Calculated properties

[TaO(C6H8N3O2)(OH)2] (solvent: water), distorted octahedral, singlet, ligand bound by 1 amine N, 1 carboxyl O and 1 ring N, protonated at ring N; ligand, in any protonation state: L-histidinate | ωB97M-V/SMD//B3LYP-D4 with no outer waters | WBI(Ta–O_carboxyl): 0.49 | WBI(Ta–N_amine): 0.38 | Wiberg bond order of the Ta–N(ring) bond: 0.25 | Ta–O(oxo) Wiberg bond order: 1.71 | min. Ta–O(hydroxo) Wiberg bond order (WBO): 0.85 | max Wiberg BO for Ta–hydroxo bonds: 0.87